{"compound": "Hf₂TaNbC₄", "space_group": "Cmmm", "method": "PBE", "computed band gap [eV]": 0.00}
{"compound": "LiAg2Tl", "space_group": "I4/mmm", "method": "PBE", "enthalpy of formation [eV/atom]": -0.11}
{"compound": "HfPtS₄", "space_group": "C2/m", "method": "HSE06@PBE", "computed band gap [eV]": 1.14}
{"compound": "YInGa₂O₆", "space_group": "R3", "system": "+3% biaxial strain in the (10-10) plane", "method": "PBE", "strain energy per atom [meV/atom]": 14.41, "mean in-plane stress (negative in compression) [GPa]": 6.245}
{"compound": "GaAl₃As₃Sb", "space_group": "Ima2", "method": "PBEsol", "configurational energy (R3m ordering taken as zero) [meV/atom]": 2.715, "hole effective mass (harmonic mean over directions) [mₑ]": 0.182}
{"compound": "BiSbSe2Te", "system": "sheet, +2.25% biaxial strain in its plane", "method": "PBEsol", "electron affinity (EA) [eV]": 5.07}
{"compound": "Sc₂VN₃", "space_group": "P-3m1", "system": "+3.6% uniaxial strain along [11-20], other dimensions held", "method": "LDA", "remark": "doubtful", "strain energy per atom [meV/atom]": 18.74}
{"compound": "B2 CoFe", "space_group": "Pm-3m", "method": "rSCAN", "average DOS within approximately ±0.2 eV of the Fermi level [states/eV per atom]": 0.387, "average v_F [10⁵ m/s]": 6.118, "spin polarization near the Fermi level [%]": -32.56, "largest local spin magnetic moment μ_spin [μ_B]": 3.023, "ΔE (vs. Pmm2 phase) [meV/atom]": -95.85, "lab value": "ordered moment = 2.9 μB (for Fe)"}